{"compound": "Fe/Nb(110), single adatom at a close-packed step", "method": "transition-state theory on RPBE with PBEsol's prefactor", "remark": "the same calculation in r2SCAN+rVV10 missed its lab check on barriers; the adatom is metastable, as it's lower once it enters or rearranges the surface; the slab's magnetism may be an artefact; the prefactor is assumed, and may be tenfold off", "per-path rate constant for interlayer exchange down the step at 25 °C [s⁻¹]": 2.1e+06, "per-path rate constant for interlayer exchange down the step at 100 °C [s⁻¹]": 3.3e+07, "per-path rate constant for interlayer exchange down the step at 250 °C [s⁻¹]": 7.7e+08, "per-path rate constant for interlayer exchange down the step at 400 °C [s⁻¹]": 4.4e+09}
{"compound": "individual Zr adatom at the Rh(111) B-step with triangular microfacets", "method": "transition-state theory on RPBE with PBEsol's prefactor", "remark": "the same calculation in r2SCAN+rVV10 missed its lab check on barriers; the prefactor is assumed, and may be tenfold off", "per-path rate constant for interlayer exchange down the step at 25 °C [s⁻¹]": 2.1e+08, "per-path rate constant for interlayer exchange down the step at 100 °C [s⁻¹]": 1.3e+09, "per-path rate constant for interlayer exchange down the step at 250 °C [s⁻¹]": 1.1e+10, "per-path rate constant for interlayer exchange down the step at 400 °C [s⁻¹]": 3.6e+10}
{"compound": "individual Bi adatom at the Pt(111) B-step with triangular microfacets", "method": "transition-state theory on PBEsol", "remark": "the same calculation in r2SCAN+rVV10 missed its lab check on barriers; the prefactor is assumed, and may be tenfold off", "per-path rate constant for interlayer exchange down the step at 25 °C [s⁻¹]": 0.19, "per-path rate constant for interlayer exchange down the step at 100 °C [s⁻¹]": 75, "per-path rate constant for interlayer exchange down the step at 250 °C [s⁻¹]": 70000, "per-path rate constant for interlayer exchange down the step at 400 °C [s⁻¹]": 3.1e+06}
{"compound": "Zr/Ag(100), single adatom at a close-packed step", "method": "transition-state theory on RPBE with r2SCAN+rVV10's prefactor", "remark": "the same calculation in r2SCAN+rVV10 missed its lab check on barriers; the adatom is metastable, as it's lower once it enters or rearranges the surface; functionals disagree on its spin; the prefactor is assumed, and may be tenfold off", "per-path rate constant for interlayer exchange down the step at 25 °C [s⁻¹]": 6.6e+10, "per-path rate constant for interlayer exchange down the step at 100 °C [s⁻¹]": 1.4e+11}
{"compound": "individual Co adatom at the Au(111) B-step with triangular microfacets", "method": "transition-state theory on PBEsol with r2SCAN+rVV10's prefactor", "remark": "the same calculation in r2SCAN+rVV10 missed its lab check on barriers; the prefactor is assumed, and may be tenfold off", "per-path rate constant for interlayer exchange down the step at 25 °C [s⁻¹]": 3.3e+10, "per-path rate constant for interlayer exchange down the step at 100 °C [s⁻¹]": 7.2e+10}
{"compound": "a single Pt adatom at an A step (with a square microfacet) of Cu(111)", "method": "transition-state theory on PBEsol with r2SCAN+rVV10's prefactor", "remark": "the same calculation in r2SCAN+rVV10 missed its lab check on barriers; the adatom is metastable, as it's lower once it enters or rearranges the surface; the prefactor is assumed, and may be tenfold off", "per-path rate constant for interlayer exchange down the step at 25 °C [s⁻¹]": 1.1e+10, "per-path rate constant for interlayer exchange down the step at 100 °C [s⁻¹]": 2.9e+10}
{"compound": "Mn/Ni(100), single adatom at a close-packed step", "method": "transition-state theory on r2SCAN+rVV10 with RPBE's prefactor", "remark": "this method missed its lab check on barriers; the prefactor is assumed, and may be tenfold off", "per-path rate constant for interlayer exchange down the step at 25 °C [s⁻¹]": 0.00045, "per-path rate constant for interlayer exchange down the step at 100 °C [s⁻¹]": 0.69, "per-path rate constant for interlayer exchange down the step at 250 °C [s⁻¹]": 2900, "per-path rate constant for interlayer exchange down the step at 400 °C [s⁻¹]": 300000}
{"compound": "individual Co adatom at the Ru(0001) B-step with triangular microfacets", "method": "transition-state theory on r2SCAN+rVV10 with PBEsol's prefactor", "remark": "this method missed its lab check on barriers; the program warned about an electronic state; the slab's magnetism may be an artefact; the prefactor is assumed, and may be tenfold off", "per-path rate constant for interlayer exchange down the step at 25 °C [s⁻¹]": 0.14, "per-path rate constant for interlayer exchange down the step at 100 °C [s⁻¹]": 68, "per-path rate constant for interlayer exchange down the step at 250 °C [s⁻¹]": 80000, "per-path rate constant for interlayer exchange down the step at 400 °C [s⁻¹]": 4e+06}
{"compound": "Bi/Mo(110), single adatom at a close-packed step", "method": "transition-state theory on PBEsol with r2SCAN+rVV10's prefactor", "remark": "the same calculation in r2SCAN+rVV10 missed its lab check on barriers; the prefactor is assumed, and may be tenfold off", "per-path rate constant for interlayer exchange down the step at 25 °C [s⁻¹]": 3.7e-06, "per-path rate constant for interlayer exchange down the step at 100 °C [s⁻¹]": 0.013, "per-path rate constant for interlayer exchange down the step at 250 °C [s⁻¹]": 130, "per-path rate constant for interlayer exchange down the step at 400 °C [s⁻¹]": 23000}
{"compound": "one Mo adatom at the A step of Os(0001), the step with a square microfacet", "method": "transition-state theory on RPBE with r2SCAN+rVV10's prefactor", "remark": "the same calculation in r2SCAN+rVV10 missed its lab check on barriers; the prefactor is assumed, and may be tenfold off", "per-path rate constant for interlayer exchange down the step at 25 °C [s⁻¹]": 4.9e-05, "per-path rate constant for interlayer exchange down the step at 100 °C [s⁻¹]": 0.12, "per-path rate constant for interlayer exchange down the step at 250 °C [s⁻¹]": 830, "per-path rate constant for interlayer exchange down the step at 400 °C [s⁻¹]": 110000}
{"compound": "Ti/Ir(100), single adatom at a close-packed step", "method": "transition-state theory on PBEsol with r2SCAN+rVV10's prefactor", "remark": "the same calculation in r2SCAN+rVV10 missed its lab check on barriers; the prefactor is assumed, and may be tenfold off", "per-path rate constant for interlayer exchange down the step at 25 °C [s⁻¹]": 2.2e-13, "per-path rate constant for interlayer exchange down the step at 100 °C [s⁻¹]": 2.5e-08, "per-path rate constant for interlayer exchange down the step at 250 °C [s⁻¹]": 0.015, "per-path rate constant for interlayer exchange down the step at 400 °C [s⁻¹]": 24}